1. cubic LiZrRhIn (space group #216): r2SCAN volume per atom 17 A^3/atom
2. orthorhombic GdBiHfO$_{2}$ (space group #63): r2SCAN volume per atom 18 A^3/atom
3. orthorhombic LiZnSbO$_{4}$ (space group #74): r2SCAN volumetric mass density 5.34 g/cc, ΔE vs. competing phases 37 meV/atom, atomization energy per atom 4.18 eV/atom
4. tetragonal SrBi$_{2}$O$_{4}$ (space group #139): r2SCAN+rVV10 G 27 GPa, modulus of elasticity 70 GPa